DFT results

Q: What does GGA-PBEsol give for a neutral lithium interstitial in LaYbO₃ perovskite (40 atoms/cell)?
A: The largest host-atom relaxation distance is 0.308 Å.

Q: What does HSE06 give for Sr₂P (Fd-3m) (remark: doubtful: it includes the strain energy of another functional's geometry)?
A: The formation enthalpy is -0.97 eV atom⁻¹.